First-principles data

Formula & Symmetry & System & Functional & Remark & Result \\
\hline
Sn7C & P-43m, No. 215 & -3% equibiaxial strain in (001) & GGA-PBE & - & volume 30.2 Å³/atom \\
SiSn & Pm-3m & - & GFN1-xTB (tight binding) & - & bulk modulus 159 GPa \\
Hf3MoN2 & Amm2, No. 38 & +1.2% uniaxial strain parallel to [001] & PET-OMat-S (machine-learned potential) & - & volume 14.7 Å³/atom \\
CdMgTe2 & P3m1, No. 156 & +1.6% equibiaxial strain in (0001) & PBE+D3(BJ) & - & hole mass (harmonic mean over directions) 0.290 m_e; energy relative to the unstrained cell 3.261 meV/atom; mean in-plane stress, positive in tension 1.027 GPa \\
InScN2 & P3m1, No. 156 & - & DFT-LDA & - & elastic constant C33 160.2 GPa; elastic constant C44 50.02 GPa; Poisson's ratio (Hill average) 0.355; longitudinal speed of sound in a polycrystal 6.248 km/s; transverse speed of sound in a polycrystal 2.965 km/s; elastic Debye temperature 408.2 K \\
lanthanum scandate & P3m1, No. 156 & - & r2SCAN+rVV10 & doubtful: it includes the strain energy of another functional's geometry & energy of formation -3.71 eV/atom \\
TaMnFe4 & P63mc, No. 186 & - & SevenNet-0 (machine-learned potential) & - & volume 12.3 Å³/atom \\
SnSiO4 & P2 & +1.5% uniaxial strain along [010], other dimensions held & GGA-PBEsol & - & mean electron mass 0.49 m_e \\
Al2B4N5P & P-3m1 & - & PBE+D3(BJ) & - & density of states within about 0.4 eV of the Fermi level 0.230 states/eV per atom \\
MnTiPSb & P3m1 & at 2 GPa & rSCAN & - & net moment 0.79 μB/atom \\
anduoite (ruthenium diarsenide) & - & - & GGA-PBEsol & - & shear modulus (Hill average) 114.9 GPa; Young's modulus (Hill average) 281.4 GPa \\
LaLu5Al2O12 & Cm, No. 8 & - & SevenNet-0 (machine-learned potential) & - & bulk modulus 139 GPa \\